Calculated properties

Formula  Symmetry  System  Method  Remark  Result
HfZrTi2N4  R-3m, rhombohedral  -  BLYP  -  density of states within about 0.2 eV of the Fermi energy 0.403 states/eV per atom
AuZn  P213  -  vdW-DF3-opt1  doubtful  density of states within about 0.2 eV of the Fermi energy 0.250 states/eV per atom
Nb2IrSi2  P4/mbm, tetragonal  (100) surface plane, 12.2 Å film  r2SCAN+SOC  -  density of states within about 0.2 eV of the Fermi energy 0.575 states/eV per atom
TiCoSi4  R-3m  (11-20) surface, 5.4 Å film  DFT (PBEsol)  -  density of states within about 0.2 eV of the Fermi energy 0.613 states/eV per atom
Y5PtAu4  P4/mmm  (110) surface, 5.0 Å film  hybrid DFT (HSE06)  -  density of states within about 0.2 eV of the Fermi energy 0.687 states/eV per atom
PtNi5  P4/mmm, tetragonal  (110) surface plane, 5.5 Å film  optPBE-vdW  -  density of states within about 0.2 eV of the Fermi energy 1.761 states/eV per atom; spin polarization near the Fermi level -60.38 %; maximum local spin moment 0.720 μB
Fe5Ni6Ge  Immm, orthorhombic  (001) surface plane, 5.2 Å film  hybrid DFT (HSE06)  -  density of states within about 0.2 eV of the Fermi energy 0.253 states/eV per atom
NiCu  R-3m, rhombohedral  (10-11) surface plane, 4.3 Å film  DFT (LDA)  -  density of states within about 0.2 eV of the Fermi energy 1.352 states/eV per atom; spin polarization near the Fermi level -71.73 %; maximum local spin moment 0.560 μB